Within r2SCAN, kotulskite (PdTe) (space group P6_3/mmc) is found to have a density of states within about 0.2 eV of the Fermi energy of 0.517 states/eV per atom and an average electron speed at the Fermi level of 5.781 10⁵ m/s. Within optB86b-vdW, ZrNbAl4 (space group F-43m) (+0.5% biaxial strain in the (001) plane) is found to have a density of states within about 0.2 eV of the Fermi energy of 0.390 states/eV per atom, a strain energy of 0.736 meV per atom and a mean in-plane stress σ_∥ (positive = tensile) of 1.438 GPa. Within PBEsol, Mg4LaGe3 (space group P4/mmm) (fixed SrMg4Ge3 cell) is found to have a density of states within about 0.2 eV of the Fermi energy of 0.329 states/eV per atom. Hf2SnSe4Te2 (space group P3m1) was studied in rVV10+SOC, where its density of states within about 0.2 eV of the Fermi energy equals 0.240 states/eV per atom. Pt2Nb (space group Immm) (fixed NbCo2 cell) was studied in PBEsol, where its density of states within about 0.2 eV of the Fermi energy equals 0.456 states/eV per atom and its average electron speed at the Fermi level equals 6.883 10⁵ m/s. Within HSE06, AgTi2H2 (space group I4/mmm) is found to have a density of states within about 0.2 eV of the Fermi energy of 0.411 states/eV per atom. Within HSE06, MgHg3RhNi (space group C2/m) (at 12 GPa) is found to have a density of states within about 0.2 eV of the Fermi energy of 0.322 states/eV per atom. Within HSE06, PtRu (space group Pm-3m) (fixed RuAl cell) is found to have a density of states within about 0.2 eV of the Fermi energy of 0.759 states/eV per atom and an average electron speed at the Fermi level of 6.856 10⁵ m/s.